Calculated properties

1. HfSn2O6 in Pnnm: G0W0@r²SCAN (with r²SCAN's spin-orbit coupling added) calculated least direct gap by G0W0 with spin-orbit coupling 4.22 eV, calculated excess of the least direct gap over the band gap by G0W0 with spin-orbit coupling 0.00 eV
2. Y12Bi3SbO28 in C2/m: r²SCANh calculated band gap with spin-orbit coupling 3.09 eV, density 6.30 g/cm³, energy above competing phases 8 meV/atom
3. ZrNi4Au in F-43m: r2SCAN meta-GGA density 11.15 g/cm³, energy above competing phases -106 meV/atom, cohesive energy 5.05 eV/atom, states at Fermi level 0.46 per eV per atom
4. Cu3SbSe4 in I-42m: r²SCAN+rVV10 magnetic moment 0.0 μB per atom
5. InAs: HSE06 with spin-orbit coupling where it matters, averaged at 300 K, over all directions mean hole mass in HSE06 0.45 mₑ; vs lab value: hole mass = 0.4 m_e
6. Zr5Sb3 in P63/mcm: r2SCAN meta-GGA (remark: the magnetic order is undecided) magnetic moment 0.2 μB per atom
7. Al2PdLi(331) surface in Fm-3m: DFT (PBEsol) work function 3.8 eV
8. Ag2In2TeSe3 in C2, neutral In vacancy, In-rich: r2SCAN meta-GGA formation energy 3.4 eV